DFT results

[HSE06 ΔSCF] monoclinic HfO2(001) on amorphous SiO2, Hf atom (bonded to 6 O at 2.02 to 2.24 Å; 2.1 Å from the defect's centre; 4.0 Å into the monoclinic HfO2 from the interface) at an O vacancy (charge -1; spin moment 1 μB; 2.5 Å into the monoclinic HfO2 from the interface) in a stack (remark: atoms' shifts narrowly missed their lab check; one small model of the interface; the mean of any spin-split line; includes a move of the unpaired electrons, which photoemission may not show; the frozen core made Hf's shifts 21% too large in test molecules): core-level Hf 4f binding-energy shift (relative to the mean line inside the monoclinic HfO2 without the defect) = -1.72 eV